DFT results

compound	space group	case	method	remark	result
SnSClI	Cm	on the lattice of SnSeClI	PBE+D3	-	density of electronic states g(E) within roughly 0.4 eV on either side of the Fermi level 0.221 states/eV per atom
AgCuIn4	I422, #97	+3% [001] uniaxial strain	DFT (PBEsol)	-	lowest optical phonon frequency at Γ (imaginary shown as negative) 62.72 1/cm
In2GaPSb2	P3m1, #156	-	PET-MAD-S 1.6 (machine-learned potential)	-	volume 29.8 Å^3/atom
PbSiGe2	P3m1, #156	-	PET-MAD-S 1.6 (machine-learned potential)	-	lowest optical phonon frequency at Γ (imaginary shown as negative) 23.37 1/cm
Fe2Co2PtNi3	P4mm, #99	-1% [001] uniaxial strain	MACE-MPA-0 (machine-learned potential)	-	ΔE vs. the undeformed cell 0.486 meV per atom; longitudinal stress in uniaxial tension (+) or compression (−) -1.284 GPa
CeMo2CSi2	P4/mmm, #123	biaxially strained by +0.5% in the (110) plane	DFT (PBEsol)	doubtful	density of electronic states g(E) within roughly 0.2 eV on either side of the Fermi level 0.796 states/eV per atom
Mn2Os2O9	Fdd2	-	r2SCAN meta-GGA	-	net magnetic moment μ 0.00 Bohr magnetons per atom
ordered Hf0.5Zr0.5O2	I4_1/a, #88	biaxially strained by +1% in the (001) plane	r2SCAN meta-GGA	-	volume 11.3 Å^3/atom
ordered In0.8Ga0.2As	Imm2, #44	-	DFT (PBEsol)	-	volume 27.1 Å^3/atom
OsPBi	Pmn2_1, #31	-	PET-MAD-S 1.6 (machine-learned potential)	-	formation energy per atom -0.06 eV atom⁻¹
PbSnSTe	R3m, #160	biaxially strained by -1.2% in the (0001) plane	DFT (PBEsol)	-	perpendicular strain ε⊥ along the (0001) normal 1.362 %
TaNb2W4Al	P4/mmm, #123	biaxially strained by +1.2% in the (110) plane	SCAN	-	density of electronic states g(E) within roughly 0.2 eV on either side of the Fermi level 0.830 states/eV per atom